Compound & System & Theory & Remark & Mean ionization potential (IP) of the top and bottom surfaces [eV] & Electron affinity averaged over both surfaces [eV] & Calculated electronic band gap (counting any surface states) [eV] \\
\hline
freestanding Hf$_{0.5}$Zr$_{0.5}$O$_2$ membrane with (110) faces and 8 cation layers, derived from the polar oIII polymorph (Pca2_1) & polar axis c, Hf and Zr in alternate planes, in-plane lattice relaxed, with areas as cut, bare & HSE06 on r2SCAN+rVV10 geometries & not checked against measurements; the k-mesh can miss a band edge & 6.62 & 1.46 & 5.15 \\